MACE-MPA-0 (machine-learned potential) predicts that AuAlGeSe4 (I-4, #82) has a volume of 25.7 Å³/atom.

DFT-r2SCAN predicts that LuVN2 (P6_3/mmc, #194) (on the lattice of LuNbN2) has a mean distance to the nearest neighbour of 2.243 Å and a mean distance from the V site to its 6 nearest neighbours of 2.213 Å.

DFT-r2SCAN gives Mg4HfAg5 (P4/mmm, #123) a formation energy of -0.15 eV/atom.

HISS gives Sc2FeGaC (P4/mmm) a volume of 14.6 Å³/atom.

DFT-PBEsol predicts that LaFeSi3 (I4mm, #107) (-1.5% uniaxial strain along [110]) has a density of states within about 0.2 eV of the Fermi level of 0.446 states/eV per atom, an energy relative to the unstrained cell of 2.223 meV/atom and a uniaxial stress, positive in tension of -2.909 GPa.

r²SCAN+D3(BJ)-ATM+SOC predicts that Ta3W3Mo2 (Immm) has a density of states within about 0.2 eV of the Fermi level of 0.460 states/eV per atom.

r²SCAN+rVV10 predicts that Fe4ZnGaN2 (P-6m2) has a net magnetic moment of 0.93 μB/atom.

DFT-PBEsol predicts that MnFe3In4 (P4/mmm, #123) (remark: without LO-TO splitting) has a highest zone-center phonon frequency of 226 cm-1.